Computed values

1. IrRu(10-10) surface (space group P-3m1, #164), 9.4 Å thick film: r²SCAN electron work function 5.17 eV
2. ordered ZnS0.5Se0.5(10-10) surface (space group P63mc, #186), 6.8 Å thick film: GGA-PBE calculated VBM–CBM gap 1.64 eV